crystal & symmetry & system & theory & calculated band gap [eV] \\
\hline
SbRh$_{3}$ & Pm-3m & +2.4% (001) biaxial strain, out-of-plane dimension fixed & OFR2 & 0.00 \\